Within PBEsol, CdTe (-0.5% uniaxial strain parallel to [111]) is found to have a strain energy of 0.189 meV/atom and a uniaxial stress (+ tensile, − compressive) of -0.252 GPa.